Simulation summary

BaSrRhGe (R3m) by r²SCAN -> mean density of states in a window of roughly ±0.2 eV centred on E<sub>F</sub> 1.003 states/eV per atom, average v<sub>F</sub> 2.239 10⁵ m/s, intraband plasma frequency ω<sub>p</sub> (isotropic average) 3.340 eV, bare in-plane plasma frequency ω<sub>p</sub>,ab 4.040 eV, c-axis Drude plasma frequency 0.907 eV, orientationally averaged ρλ figure of merit 18.88 10⁻¹⁶ Ω m²
β-tungsten carbide, fixed TiC cell by GGA-PBEsol (remark: doubtful) -> average v<sub>F</sub> 7.739 10⁵ m/s